When C1b SnPtMn is calculated with WC, the total magnetic moment per atom is 1.23 μB per atom. In the lab, it shows a saturation moment per atom of 1.17 μB (ground state). We ran r2SCAN+D3(BJ) on the (111) surface of cubic ReRb2Cl6 in No. 225 (thickness t = 5.7 Å) (remark: not the ground state) and found that its total magnetic moment per atom is 0.33 μB per atom. When trigonal NiPdCo4 in No. 156 is calculated with SOGGA, the total magnetic moment per atom is 1.26 μB per atom. When the (11-20) surface of rhombohedral TlVF2 in No. 166 (thickness t = 9.8 Å) is calculated with r2SCAN+D3(BJ)-ATM, the total magnetic moment per atom is 0.76 μB per atom. We ran MS1 on scheelite europium orthovanadate and found that its total magnetic moment per atom is 1.00 μB per atom. When TaFeGe in P63mc is calculated with HSE06 hybrid DFT, the total magnetic moment per atom is 0.63 μB per atom. We ran r2SCAN meta-GGA on the (10-11) surface of hexagonal Fe2BaH6 in No. 191 (thickness t = 9.2 Å) and found that its total magnetic moment per atom is 0.59 μB per atom. When a two-dimensional structure of monoclinic NiMnS4 in No. 12 (2-layer stack) is calculated with r2SCAN+rVV10, the total magnetic moment per atom is 0.50 μB per atom. When monoclinic Pd5Co5Fe2 in No. 12 is calculated with GGA-PBEsol, the total magnetic moment per atom is 1.35 μB per atom. We ran GGA-PBEsol on the (110) surface of orthorhombic Cr3CAs in No. 63 (thickness t = 8.4 Å) (remark: not the ground state; doubtful) and found that its total magnetic moment per atom is 0.35 μB per atom. When the (11-20) surface of rhombohedral NiPdF2 in No. 166 (thickness t = 8.6 Å) is calculated with BLYP, the total magnetic moment per atom is 0.47 μB per atom. When the (11-20) surface of rhombohedral VLa2MgO6 in No. 148 (thickness t = 11.1 Å) is calculated with r2SCAN meta-GGA, the total magnetic moment per atom is 0.10 μB per atom. We ran GGA-PBEsol on orthorhombic Al2CoPt5Pd in No. 42 and found that its total magnetic moment per atom is 0.22 μB per atom. We ran GGA-PBEsol on La2ZnRhO6 in P21/c and found that its total magnetic moment per atom is 0.10 μB per atom. We ran HSE06 hybrid DFT on the (11-20) surface of CoAl in P3m1 (5.3 Å film) and found that its total magnetic moment per atom is 0.90 μB per atom. When hexagonal americium(III) chloride (AmCl3) in No. 176 is calculated with HSE06 hybrid DFT, the total magnetic moment per atom is 1.50 μB per atom. When the (10-10) surface of RuIr2Co2 in P-3m1 (9.2 Å film) is calculated with mBEEF, the total magnetic moment per atom is 0.79 μB per atom. When the (100) surface of FePd3 in I4/mmm (7.7 Å film) is calculated with WC, the total magnetic moment per atom is 1.05 μB per atom. When NaTl2CrCl6 in P-3m1 is calculated with HSE06 hybrid DFT, the total magnetic moment per atom is 0.30 μB per atom. When RbCaVI6 in P312 is calculated with GGA-PBEsol, the total magnetic moment per atom is 0.22 μB per atom. When the (100) surface of tetragonal Ir4Fe3Cr in No. 139 (thickness t = 9.3 Å) is calculated with GGA-PBEsol (remark: doubtful), the total magnetic moment per atom is 0.78 μB per atom. We ran r2SCAN meta-GGA on the (110) surface of tetragonal AgNiCo2 in No. 99 (thickness t = 5.5 Å) and found that its total magnetic moment per atom is 1.12 μB per atom. When the (110) surface of VMnRuCo in F-43m (8.2 Å film) is calculated with TM (remark: doubtful), the total magnetic moment per atom is 1.03 μB per atom. We ran HSE06 hybrid DFT on the (001) surface of tetragonal MnCu4Se4 in No. 121 (thickness t = 16.7 Å) and found that its total magnetic moment per atom is 0.34 μB per atom. When the (11-20) surface of rhombohedral ErRbO2 in No. 166 (thickness t = 3.4 Å) is calculated with r2SCAN+SOC, the total magnetic moment per atom is 0.74 μB per atom. We ran PBEsol+SOC on BaSrTiRuO6 in F-43m and found that its total magnetic moment per atom is 0.20 μB per atom. We ran r2SCAN meta-GGA on the (100) surface of tetragonal Pd2PuSi2 in No. 139 (thickness t = 4.0 Å) (remark: not the ground state) and found that its total magnetic moment per atom is 1.06 μB per atom. When cubic Rh3Cr in No. 221 is calculated with r2SCAN+rVV10, the total magnetic moment per atom is 0.41 μB per atom. We ran PBEsol+SOC on orthorhombic InCeLaGe2 in No. 65 and found that its total magnetic moment per atom is 0.12 μB per atom. When the (11-20) surface of RuCoNi2 in P-6m2 (6.4 Å film) is calculated with WC, the total magnetic moment per atom is 0.81 μB per atom. We ran GGA-PBEsol on a (10-10)-oriented slab of Cu2Pd3Mg (≈7-Å-thick layer, film plane {211} in the underlying cubic frame, outermost Cu exchanged for Ni) and found that its total magnetic moment per atom is 0.10 μB per atom. When the (110) surface of tetragonal Zn4Ag3Co in No. 123 (thickness t = 8.0 Å) is calculated with GGA-PBEsol, the total magnetic moment per atom is 0.12 μB per atom.